Computed values

Calculations on La$_2$Pd$_3$Zn$_6$(10$\bar{1}$0) in #189 (19.8 Å thick) with mTASK yield a WF of 2.87 eV. Calculations on CdZn4O5 in I4/mmm with PET-OMAD-S (machine-learned potential) yield an average volume per atom of 10.5 A^3/atom. With OFR2, we obtain for a Sb$_{\mathrm{Mn}}^{0}$ center in manganese pyroantimonate (Mn$_2$Sb$_2$O$_7$) in #227 (44-atom simulation cell) (remark: not the ground state) an average DOS within approximately ±0.4 eV of the Fermi level of 0.052 states/eV per atom, a spin polarization P close to the Fermi level of -5.50 %, a net spin magnetisation per cell of 34.92 Bohr magnetons and a maximum site-projected spin moment of 4.565 Bohr magnetons. Calculations on ordered Mg$_{0.2}$Zn$_{0.8}$S$_{0.8}$Se$_{0.2}$(100) in #44 (3.9 Å thick) with HSE06 hybrid DFT yield a calculated lowest direct band-gap energy E$_{dir}$ of 3.676 eV.